Simulation summary

According to DFT (r2SCAN), decohesion at a (111) layer of copper atoms substituting for iridium in iridium (Ir) (Fm-3m, #225) (Γ_Cu = 3.91 nm⁻² (1 per 4 primitive 2D cells), cell charge q = 0, cleaved between atomic planes spaced by 2.22 Å) has an unrelaxed W_sep at large separation of 5.014 J/m^2.
According to DFT (r2SCAN), (10-11) cleavage of molybdenum disilicide (MoSi2) (P6222, #180) (C40 structure, split-layer cut (one plane's atoms distributed over both sides), symmetric Si termination) (remark: r2SCAN probably overstates the clean faces' magnetism; treated as a metal, though r2SCAN gives it a small gap; this cut was chosen for its relaxed work, and a flat one may break fewer bonds) has a decohesion energy without relaxation at a separation of 1.05 Å beyond the equilibrium interplanar spacing of 3.012 J/m^2, a decohesion energy without relaxation at a separation of 1.4 Å beyond the equilibrium interplanar spacing of 3.697 J/m^2, a decohesion energy without relaxation at a separation of 1.9 Å beyond the equilibrium interplanar spacing of 4.187 J/m^2, a decohesion energy without relaxation at a separation of 2.6 Å beyond the equilibrium interplanar spacing of 4.500 J/m^2, a decohesion energy without relaxation at a separation of 3.6 Å beyond the equilibrium interplanar spacing of 4.691 J/m^2 and an unrelaxed W_sep at large separation of 4.774 J/m^2.
According to DFT (r2SCAN), decohesion at a (111) layer of osmium atoms substituting for rhodium in rhodium (Rh) (Fm-3m, #225) (Γ_Os = 4.0 nm⁻² (1 per 4 primitive 2D cells), cell charge q = 0, cleaved between atomic planes spaced by 2.19 Å) (remark: r2SCAN probably overstates the clean faces' magnetism) has a decohesion energy without relaxation at a separation of 0.25 Å beyond the equilibrium interplanar spacing of 0.481 J/m^2, a decohesion energy without relaxation at a separation of 0.45 Å beyond the equilibrium interplanar spacing of 1.189 J/m^2, a decohesion energy without relaxation at a separation of 0.65 Å beyond the equilibrium interplanar spacing of 1.919 J/m^2, a decohesion energy without relaxation at a separation of 0.9 Å beyond the equilibrium interplanar spacing of 2.719 J/m^2, a decohesion energy without relaxation at a separation of 1.4 Å beyond the equilibrium interplanar spacing of 3.819 J/m^2 and a decohesion energy without relaxation at a separation of 2.2 Å beyond the equilibrium interplanar spacing of 4.576 J/m^2.
At the DFT (r2SCAN) level, cleavage through a sheet of Ru on Ta sites in the (10-10) plane of TaN (P-6m2) (WC-type structure, 2.95 Ru per nm² or 1 per 4 primitive cells of the plane, neutral cell, cut between atomic planes 1.70 Å apart, with N outermost on one side and Ta on the other) (remark: r2SCAN probably overstates the clean faces' magnetism) shows an unrelaxed W_sep at large separation of 5.586 J/m^2.
At the DFT (r2SCAN) level, (110) cleavage of strontium titanate (SrTiO3) (Pm-3m, #221) (cubic perovskite, a cut that splits one atomic plane's atoms between the two sides, O outermost on both sides) (remark: in r2SCAN the structure is unstable, or nearly so, even before it's strained; this cut was chosen for its relaxed work, and a flat one may break fewer bonds) shows a decohesion energy without relaxation at a separation of 0.15 Å beyond the equilibrium interplanar spacing of 0.143 J/m^2, a decohesion energy without relaxation at a separation of 0.3 Å beyond the equilibrium interplanar spacing of 0.489 J/m^2, a decohesion energy without relaxation at a separation of 0.45 Å beyond the equilibrium interplanar spacing of 0.933 J/m^2, a decohesion energy without relaxation at a separation of 0.55 Å beyond the equilibrium interplanar spacing of 1.250 J/m^2, a decohesion energy without relaxation at a separation of 0.6 Å beyond the equilibrium interplanar spacing of 1.410 J/m^2 and a decohesion energy without relaxation at a separation of 0.8 Å beyond the equilibrium interplanar spacing of 2.027 J/m^2.
At the DFT (r2SCAN) level, cleavage through a sheet of Ga on Ru sites in the (0001) plane of Ru (P63/mmc) (3.95 Ga per nm² or 1 per 4 primitive cells of the plane, neutral cell, cut between atomic planes 2.13 Å apart) (remark: r2SCAN probably overstates the clean faces' magnetism) shows a decohesion energy without relaxation at a separation of 0.25 Å beyond the equilibrium interplanar spacing of 0.431 J/m^2, a decohesion energy without relaxation at a separation of 0.45 Å beyond the equilibrium interplanar spacing of 1.059 J/m^2, a decohesion energy without relaxation at a separation of 0.54 Å beyond the equilibrium interplanar spacing of 1.364 J/m^2, a decohesion energy without relaxation at a separation of 0.65 Å beyond the equilibrium interplanar spacing of 1.735 J/m^2, a decohesion energy without relaxation at a separation of 0.9 Å beyond the equilibrium interplanar spacing of 2.521 J/m^2 and a decohesion energy without relaxation at a separation of 1.4 Å beyond the equilibrium interplanar spacing of 3.689 J/m^2.
According to DFT (r2SCAN), decohesion at a (100) layer of tellurium atoms substituting for molybdenum in molybdenum (Mo) (Im-3m, #229) (Γ_Te = 2.52 nm⁻² (1 per 4 primitive 2D cells), cell charge q = 0, cleaved between atomic planes spaced by 1.58 Å) (remark: r2SCAN probably overstates the clean faces' magnetism) has a decohesion energy without relaxation at a separation of 0.25 Å beyond the equilibrium interplanar spacing of 0.392 J/m^2, a decohesion energy without relaxation at a separation of 0.45 Å beyond the equilibrium interplanar spacing of 1.008 J/m^2, a decohesion energy without relaxation at a separation of 0.59 Å beyond the equilibrium interplanar spacing of 1.492 J/m^2, a decohesion energy without relaxation at a separation of 0.65 Å beyond the equilibrium interplanar spacing of 1.702 J/m^2, a decohesion energy without relaxation at a separation of 0.9 Å beyond the equilibrium interplanar spacing of 2.542 J/m^2 and a decohesion energy without relaxation at a separation of 1.4 Å beyond the equilibrium interplanar spacing of 3.918 J/m^2.
According to DFT (r2SCAN), decohesion at a (100) layer of rhodium atoms substituting for copper in copper (Cu) (Fm-3m, #225) (Γ_Rh = 3.92 nm⁻² (1 per 4 primitive 2D cells), cell charge q = 0, cleaved between atomic planes spaced by 1.79 Å) has a decohesion energy without relaxation at a separation of 0.25 Å beyond the equilibrium interplanar spacing of 0.295 J/m^2, a decohesion energy without relaxation at a separation of 0.45 Å beyond the equilibrium interplanar spacing of 0.751 J/m^2, a decohesion energy without relaxation at a separation of 0.56 Å beyond the equilibrium interplanar spacing of 1.029 J/m^2, a decohesion energy without relaxation at a separation of 0.65 Å beyond the equilibrium interplanar spacing of 1.258 J/m^2, a decohesion energy without relaxation at a separation of 0.9 Å beyond the equilibrium interplanar spacing of 1.854 J/m^2 and a decohesion energy without relaxation at a separation of 1.4 Å beyond the equilibrium interplanar spacing of 2.734 J/m^2.
At the DFT (r2SCAN) level, (100) cleavage of silica (SiO2) (P42/mnm, #136) (structure type: rutile, bulk interlayer distance at the cut: 0.47 Å, termination: O on each side) shows a decohesion energy without relaxation at a separation of 0.15 Å beyond the equilibrium interplanar spacing of 0.234 J/m^2, a decohesion energy without relaxation at a separation of 0.3 Å beyond the equilibrium interplanar spacing of 0.765 J/m^2, a decohesion energy without relaxation at a separation of 0.45 Å beyond the equilibrium interplanar spacing of 1.406 J/m^2, a decohesion energy without relaxation at a separation of 0.6 Å beyond the equilibrium interplanar spacing of 2.042 J/m^2, a decohesion energy without relaxation at a separation of 0.8 Å beyond the equilibrium interplanar spacing of 2.778 J/m^2 and a decohesion energy without relaxation at a separation of 1.05 Å beyond the equilibrium interplanar spacing of 3.461 J/m^2.
At the DFT (r2SCAN) level, (100) cleavage of RuTi (Pm-3m, #221) (interlayer spacing 1.53 Å at the cut, Ti termination on one face and Ru on the other) (remark: r2SCAN probably overstates the clean faces' magnetism) shows a decohesion energy without relaxation at a separation of 1.4 Å beyond the equilibrium interplanar spacing of 4.633 J/m^2, a decohesion energy without relaxation at a separation of 1.9 Å beyond the equilibrium interplanar spacing of 5.589 J/m^2, a decohesion energy without relaxation at a separation of 2.6 Å beyond the equilibrium interplanar spacing of 6.335 J/m^2, a decohesion energy without relaxation at a separation of 3.6 Å beyond the equilibrium interplanar spacing of 6.779 J/m^2 and an unrelaxed W_sep at large separation of 6.971 J/m^2.
According to DFT (r2SCAN), (0001) cleavage of zinc sulfide (ZnS) (P63mc, #186) (wurtzite phase, 2.34 Å gap between atomic planes at the cut, one surface ending in Zn, the other in S) has a decohesion energy without relaxation at a separation of 1.05 Å beyond the equilibrium interplanar spacing of 1.486 J/m^2, a decohesion energy without relaxation at a separation of 1.4 Å beyond the equilibrium interplanar spacing of 1.960 J/m^2, a decohesion energy without relaxation at a separation of 1.9 Å beyond the equilibrium interplanar spacing of 2.445 J/m^2, a decohesion energy without relaxation at a separation of 2.6 Å beyond the equilibrium interplanar spacing of 2.801 J/m^2 and a decohesion energy without relaxation at a separation of 3.6 Å beyond the equilibrium interplanar spacing of 3.011 J/m^2.
At the DFT (r2SCAN) level, cleavage on the (101) plane of TiO2 (I41/amd) (anatase structure, cut between atomic planes 1.18 Å apart, with O outermost on both sides) shows a decohesion energy without relaxation at a separation of 1.05 Å beyond the equilibrium interplanar spacing of 1.992 J/m^2, a decohesion energy without relaxation at a separation of 1.4 Å beyond the equilibrium interplanar spacing of 2.336 J/m^2, a decohesion energy without relaxation at a separation of 1.9 Å beyond the equilibrium interplanar spacing of 2.595 J/m^2, a decohesion energy without relaxation at a separation of 2.6 Å beyond the equilibrium interplanar spacing of 2.743 J/m^2, a decohesion energy without relaxation at a separation of 3.6 Å beyond the equilibrium interplanar spacing of 2.807 J/m^2 and an unrelaxed W_sep at large separation of 2.824 J/m^2.
At the r2SCAN+rVV10 level, cleavage on the (001) plane of SnO (P4/nmm) (litharge structure, cut between atomic planes 2.48 Å apart, with Sn outermost on both sides) shows a decohesion energy without relaxation at a separation of 1.4 Å beyond the equilibrium interplanar spacing of 0.242 J/m^2, a decohesion energy without relaxation at a separation of 1.9 Å beyond the equilibrium interplanar spacing of 0.318 J/m^2, a decohesion energy without relaxation at a separation of 2.6 Å beyond the equilibrium interplanar spacing of 0.395 J/m^2, a decohesion energy without relaxation at a separation of 3.6 Å beyond the equilibrium interplanar spacing of 0.456 J/m^2 and an unrelaxed W_sep at large separation of 0.521 J/m^2.
At the DFT (r2SCAN) level, (011) cleavage of platinum silicide (PtSi) (Pnma, #62) (MnP structure, setting with c > a > b, interlayer spacing 1.03 Å at the cut, Si termination on both surfaces) (remark: in r2SCAN the structure is unstable, or nearly so, even before it's strained) shows a decohesion energy without relaxation at a separation of 0.15 Å beyond the equilibrium interplanar spacing of 0.126 J/m^2, a decohesion energy without relaxation at a separation of 0.3 Å beyond the equilibrium interplanar spacing of 0.405 J/m^2, a decohesion energy without relaxation at a separation of 0.45 Å beyond the equilibrium interplanar spacing of 0.744 J/m^2, a decohesion energy without relaxation at a separation of 0.6 Å beyond the equilibrium interplanar spacing of 1.087 J/m^2, a decohesion energy without relaxation at a separation of 0.8 Å beyond the equilibrium interplanar spacing of 1.501 J/m^2 and a decohesion energy without relaxation at a separation of 1.05 Å beyond the equilibrium interplanar spacing of 1.900 J/m^2.
At the DFT (r2SCAN) level, (111) cleavage of zinc selenide (ZnSe) (F-43m, #216) (interlayer spacing 2.45 Å at the cut, Zn termination on one face and Se on the other) shows a decohesion energy without relaxation at a separation of 1.4 Å beyond the equilibrium interplanar spacing of 1.574 J/m^2, a decohesion energy without relaxation at a separation of 1.9 Å beyond the equilibrium interplanar spacing of 1.963 J/m^2, a decohesion energy without relaxation at a separation of 2.6 Å beyond the equilibrium interplanar spacing of 2.250 J/m^2 and a decohesion energy without relaxation at a separation of 3.6 Å beyond the equilibrium interplanar spacing of 2.433 J/m^2.
At the r2SCAN+rVV10 level, cleavage on the (0001) plane of MoTe2 (P63/mmc) (2H polytype, cut between atomic planes 3.52 Å apart, with Te outermost on both sides) shows a decohesion energy without relaxation at a separation of 1.05 Å beyond the equilibrium interplanar spacing of 0.132 J/m^2, a decohesion energy without relaxation at a separation of 1.4 Å beyond the equilibrium interplanar spacing of 0.180 J/m^2, a decohesion energy without relaxation at a separation of 1.9 Å beyond the equilibrium interplanar spacing of 0.233 J/m^2, a decohesion energy without relaxation at a separation of 2.6 Å beyond the equilibrium interplanar spacing of 0.282 J/m^2, a decohesion energy without relaxation at a separation of 3.6 Å beyond the equilibrium interplanar spacing of 0.321 J/m^2 and an unrelaxed W_sep at large separation of 0.375 J/m^2.
According to DFT (r2SCAN), cleavage fracture along a (111) sheet of B_i defects in cobalt disilicide (CoSi2) (Fm-3m, #225) (fluorite lattice, B sheet at 2.05 per nm² = 1 per 4 2D primitive cells, neutral cell, interplanar spacing at the cut 1.53 Å, Si termination on both cleaved faces) has an unrelaxed W_sep at large separation of 3.194 J/m^2.